formula, symmetry, method, volume [Å³ per atom]
TiHfGe2Si2, F222, PET-OMat-S (machine-learned potential), 16
Ti2Ni2As3F3, R3, GGA-PBE, 20